DFT results

B3PW91 predicts that NaFeCr2O8 (C2/m) has a largest on-site spin moment of 4.173 Bohr magnetons.
DFT-PBEsol predicts that anti-ThCr2Si2-type BiGd<sub>2</sub>O<sub>2</sub> (under +3% shear between [100] and [001]) has a total magnetic moment per atom of 2.8 μ_B/atom.
OFR2 gives CuMgBa (P4/nmm) (biaxially strained by +2% in the (001) plane, cell otherwise fixed) a calculated band gap E<sub>g</sub> of 0.0 eV.
hybrid DFT (HSE06) gives Al<sub>3</sub>Ir<sub>3</sub>Si (R-3m) a calculated band gap E<sub>g</sub> of 0.0 eV.